DFT results

- film of Al(110) (Fm-3m) on MgAl₂O₄(110) (Fd-3m): r2SCAN+rVV10 with HSE06 band edges (remark: this method failed a lab check: a barrier's change between two metals on one substrate) ΦBn 2.90 eV, ΦBp 4.37 eV